Calculated properties

| crystal | system | theory | remark | mean S-Al ICOHP (added S bonded to 3 Al) [eV] | mean S-Al bond order ICOBI (added S bonded to 3 Al) |
|---|---|---|---|---|---|
| S-adsorbed Al(100) (θ = 12.6 S/nm², initially adsorbate-free surface) | 1.27 nm^2 surface supercell | r2SCAN+rVV10 | a rebuilt layer, which a real surface needn't reach; from a provisional projection | -4.75 | 0.67 |